DFT results

r2SCAN with HSE06 band edges gives a Si dopant on a Ga site in GaAg2BSe4 in I-4, no. 82 a zero phonon line (hole capture at charge -1) of 1.34 eV, a relaxation energy (hole capture at charge -1) of 0.52 eV, an emission peak if radiative (hole capture at charge -1) of 0.81 eV and an emission width at 300 K (hole capture at charge -1) of 0.40 eV.